First-principles data

An O atom (neighbours Zn at 1.90 Å (which has 4 O), Zn at 1.94 Å (4 O), In at 2.11 Å (5 O), Zn at 2.44 Å (5 O)) in amorphous indium zinc oxide with an atomic In:Zn ratio of 1:3 (defect-free, quenched sample 7, 1 eV broadening, energy scale calibrated to ZnO's measured peak) was studied in r2SCAN with half a core hole (remark: not checked against measurements; a learned potential made the glass), where its O K-edge XANES peak height (absolute cross section, peak 1 of 4) equals 0.88 Mb, its O K-edge XAS peak cross-section (peak 2 of 4) equals 0.99 Mb, its photoabsorption cross-section σ at the 3rd of 4 O K-edge peaks equals 1.03 Mb and its σ_peak (O K-edge, peak 4 of 4) equals 0.53 Mb.
Within LAK with a full core hole on r2SCAN geometries, an O atom (neighbours Zn at 1.91 Å (which has 3 O), Zn at 1.98 Å (4 O), Zn at 2.05 Å (4 O), In at 2.27 Å (5 O); 1.65 Å from the defect) at an O vacancy (charge +2; the missing O was bonded to 4 Zn; nearest metals Zn at 1.9 Å, Zn at 2.2 Å, Zn at 2.5 Å, Zn at 2.5 Å and Zn at 3.3 Å) in amorphous In-Zn oxide (In:Zn = 1:5) (1 eV broadening, energy scale calibrated to ZnO's measured peak) (remark: not checked against measurements; a learned potential made the glass) is found to have an O K-edge XANES peak height (absolute cross section, peak 1 of 3) of 1.17 Mb, an O K-edge XAS peak cross-section (peak 2 of 3) of 0.66 Mb and a photoabsorption cross-section σ at the 3rd of 3 O K-edge peaks of 0.45 Mb.
Within r2SCAN with a full core hole, an O atom (neighbours Ga at 1.87 Å (which has 4 O), Zn at 2.07 Å (5 O), In at 2.12 Å (6 O), In at 2.30 Å (6 O)) in amorphous phase of In-Ga-Zn-O with 4:2:3 cation stoichiometry (defect-free, quenched sample 6, 1 eV broadening, energy scale calibrated to ZnO's measured peak) (remark: not checked against measurements; a learned potential made the glass) is found to have an O K-edge XANES peak height (absolute cross section, peak 1 of 4) of 1.08 Mb, an O K-edge XAS peak cross-section (peak 2 of 4) of 0.86 Mb, a photoabsorption cross-section σ at the 3rd of 4 O K-edge peaks of 0.89 Mb and a σ_peak (O K-edge, peak 4 of 4) of 0.36 Mb.
An O atom (neighbours Ga at 1.94 Å (which has 5 O), In at 2.05 Å (6 O), In at 2.09 Å (6 O)) in amorphous indium gallium oxide with an atomic In:Ga ratio of 3:1 (defect-free, quenched sample 7, 1 eV broadening, energy scale calibrated to ZnO's measured peak) was studied in r2SCAN with a full core hole (remark: not checked against measurements; a learned potential made the glass), where its O K-edge XANES peak height (absolute cross section, peak 1 of 3) equals 0.91 Mb, its O K-edge XAS peak cross-section (peak 2 of 3) equals 0.63 Mb and its photoabsorption cross-section σ at the 3rd of 3 O K-edge peaks equals 1.01 Mb.
An O atom (neighbours Ga at 1.82 Å (which has 4 O), Zn at 1.95 Å (4 O), Zn at 1.96 Å (4 O)) in amorphous gallium zinc oxide with an atomic Ga:Zn ratio of 1:2 (defect-free, quenched sample 5, 1 eV broadening, energy scale calibrated to ZnO's measured peak) was studied in r2SCAN with half a core hole (remark: not checked against measurements; a learned potential made the glass), where its O K-edge XANES peak height (absolute cross section, peak 1 of 2) equals 1.36 Mb and its O K-edge XAS peak cross-section (peak 2 of 2) equals 0.62 Mb.
An O atom (of a hydroxyl; neighbours Zn at 1.96 Å (which has 4 O), In at 2.13 Å (5 O); H at 0.966 Å; 0.97 Å from the defect) at interstitial H (charge +1; as a hydroxyl; nearest metals Zn at 2.5 Å, In at 2.7 Å, Ga at 3.2 Å, Ga at 3.4 Å and Zn at 3.5 Å) in amorphous InGaZnO4 of low density (5.24 g/cm³) (1 eV broadening, energy scale calibrated to ZnO's measured peak) was studied in r2SCAN with half a core hole (remark: not checked against measurements; a learned potential made the glass), where its O K-edge XANES peak height (absolute cross section, peak 1 of 4) equals 1.24 Mb, its O K-edge XAS peak cross-section (peak 2 of 4) equals 0.95 Mb, its photoabsorption cross-section σ at the 3rd of 4 O K-edge peaks equals 0.63 Mb and its σ_peak (O K-edge, peak 4 of 4) equals 0.61 Mb.
An O atom (neighbours Ga at 1.94 Å (which has 5 O), Ga at 1.95 Å (5 O), In at 2.19 Å (6 O), In at 2.41 Å (5 O)) in amorphous indium gallium oxide with an atomic In:Ga ratio of 1:5 (defect-free, quenched sample 1, 1 eV broadening, energy scale calibrated to ZnO's measured peak) was studied in LAK with a full core hole on r2SCAN geometries (remark: not checked against measurements; a learned potential made the glass), where its O K-edge XANES peak height (absolute cross section, peak 1 of 3) equals 1.17 Mb, its O K-edge XAS peak cross-section (peak 2 of 3) equals 0.64 Mb and its photoabsorption cross-section σ at the 3rd of 3 O K-edge peaks equals 0.88 Mb.
An O atom (neighbours Ga at 1.85 Å (which has 4 O), Zn at 2.04 Å (5 O), In at 2.10 Å (5 O)) in amorphous phase of In-Ga-Zn-O with 2:3:1 cation stoichiometry (defect-free, quenched sample 2, rearranged to a lower form, 1 eV broadening, energy scale calibrated to ZnO's measured peak) was studied in LAK with a full core hole on r2SCAN geometries (remark: not checked against measurements; a learned potential made the glass), where its O K-edge XANES peak height (absolute cross section, peak 1 of 3) equals 0.85 Mb, its O K-edge XAS peak cross-section (peak 2 of 3) equals 0.72 Mb and its photoabsorption cross-section σ at the 3rd of 3 O K-edge peaks equals 0.40 Mb.
Within r2SCAN with half a core hole, an O atom (neighbours Ga at 1.89 Å (which has 4 O), Zn at 1.91 Å (4 O), Zn at 1.98 Å (4 O), Zn at 2.08 Å (4 O)) in amorphous Ga-Zn oxide (Ga:Zn = 1:5) (defect-free, quenched sample 2, 1 eV broadening, energy scale calibrated to ZnO's measured peak) (remark: not checked against measurements; a learned potential made the glass) is found to have an O K-edge XANES peak height (absolute cross section, peak 1 of 2) of 1.45 Mb and an O K-edge XAS peak cross-section (peak 2 of 2) of 0.60 Mb.
An O atom (neighbours Ga at 1.80 Å (which has 4 O), Zn at 1.91 Å (4 O), Zn at 1.92 Å (5 O); 3.78 Å from the defect) at an O vacancy (charge 0; the missing O was bonded to 2 Ga and 1 Zn; nearest metals Ga at 1.0 Å, Ga at 2.0 Å, Zn at 2.4 Å, Zn at 3.1 Å and Zn at 3.6 Å) in amorphous phase of In-Ga-Zn-O with 1:3:6 cation stoichiometry (1 eV broadening, energy scale calibrated to ZnO's measured peak) was studied in r2SCAN with half a core hole (remark: not checked against measurements; a learned potential made the glass), where its O K-edge XANES peak height (absolute cross section, peak 1 of 2) equals 1.40 Mb and its O K-edge XAS peak cross-section (peak 2 of 2) equals 0.41 Mb.
Within r2SCAN with a full core hole, an O atom (neighbours Ga at 2.00 Å (which has 6 O), In at 2.09 Å (6 O), In at 2.14 Å (6 O), In at 2.24 Å (6 O)) in amorphous indium gallium oxide with an atomic In:Ga ratio of 2:1 (defect-free, quenched sample 3, 1 eV broadening, energy scale calibrated to ZnO's measured peak) (remark: not checked against measurements; a learned potential made the glass) is found to have an O K-edge XANES peak height (absolute cross section, peak 1 of 2) of 0.92 Mb and an O K-edge XAS peak cross-section (peak 2 of 2) of 0.87 Mb.
Within r2SCAN with a full core hole, an O atom (neighbours In at 2.12 Å (which has 5 O), In at 2.12 Å (6 O), In at 2.18 Å (6 O), Zn at 2.32 Å (5 O)) in amorphous indium zinc oxide with an atomic In:Zn ratio of 5:1 (defect-free, quenched sample 7, 1 eV broadening, energy scale calibrated to ZnO's measured peak) (remark: not checked against measurements; a learned potential made the glass) is found to have an O K-edge XANES peak height (absolute cross section, peak 1 of 3) of 0.98 Mb, an O K-edge XAS peak cross-section (peak 2 of 3) of 0.63 Mb and a photoabsorption cross-section σ at the 3rd of 3 O K-edge peaks of 0.41 Mb.
An O atom (neighbours Ga at 1.92 Å (which has 4 O), Ga at 1.96 Å (4 O), Ga at 1.97 Å (4 O), In at 2.45 Å (6 O); 2.22 Å from the defect) at an O vacancy (charge +2; the missing O was bonded to 1 In and 2 Ga; nearest metals Ga at 1.9 Å, Ga at 2.1 Å, In at 2.1 Å, In at 3.3 Å and Ga at 3.5 Å) in amorphous phase of In-Ga-Zn-O with 3:2:1 cation stoichiometry (1 eV broadening, energy scale calibrated to ZnO's measured peak) was studied in r2SCAN with a full core hole (remark: not checked against measurements; a learned potential made the glass; includes a lasting rearrangement of the glass), where its O K-edge XANES peak height (absolute cross section, peak 1 of 4) equals 1.67 Mb, its O K-edge XAS peak cross-section (peak 2 of 4) equals 0.83 Mb, its photoabsorption cross-section σ at the 3rd of 4 O K-edge peaks equals 0.47 Mb and its σ_peak (O K-edge, peak 4 of 4) equals 0.42 Mb.
An O atom (neighbours Ga at 1.93 Å (which has 4 O), Zn at 1.95 Å (4 O), Zn at 2.07 Å (4 O), In at 2.38 Å (6 O)) in amorphous phase of In-Ga-Zn-O with 2:1:3 cation stoichiometry (defect-free, quenched sample 6, rearranged to a lower form, 1 eV broadening, energy scale calibrated to ZnO's measured peak) was studied in r2SCAN with a full core hole (remark: not checked against measurements; a learned potential made the glass), where its O K-edge XANES peak height (absolute cross section, peak 1 of 4) equals 1.46 Mb, its O K-edge XAS peak cross-section (peak 2 of 4) equals 0.79 Mb, its photoabsorption cross-section σ at the 3rd of 4 O K-edge peaks equals 0.35 Mb and its σ_peak (O K-edge, peak 4 of 4) equals 0.36 Mb.
An O atom (neighbours Ga at 1.85 Å (which has 4 O), Ga at 1.87 Å (4 O), Zn at 1.90 Å (4 O)) in amorphous phase of In-Ga-Zn-O with 1:1:2 cation stoichiometry (defect-free, quenched sample 7, 1 eV broadening, energy scale calibrated to ZnO's measured peak) was studied in LAK with a full core hole on r2SCAN geometries (remark: not checked against measurements; a learned potential made the glass), where its O K-edge XANES peak height (absolute cross section, peak 1 of 3) equals 1.18 Mb, its O K-edge XAS peak cross-section (peak 2 of 3) equals 0.49 Mb and its photoabsorption cross-section σ at the 3rd of 3 O K-edge peaks equals 0.33 Mb.
Within r2SCAN with a full core hole, an O atom (neighbours Ga at 1.85 Å (which has 4 O), Ga at 1.90 Å (5 O), In at 2.11 Å (5 O); 2.6 Å from the defect) at an O vacancy (charge +2; the missing O was bonded to 3 Ga; nearest metals Ga at 1.8 Å, Ga at 2.1 Å, Ga at 2.8 Å, In at 3.1 Å and Ga at 3.5 Å) in amorphous indium gallium oxide with an atomic In:Ga ratio of 1:2 (1 eV broadening, energy scale calibrated to ZnO's measured peak) (remark: not checked against measurements; a learned potential made the glass) is found to have an O K-edge XANES peak height (absolute cross section, peak 1 of 2) of 1.51 Mb and an O K-edge XAS peak cross-section (peak 2 of 2) of 0.70 Mb.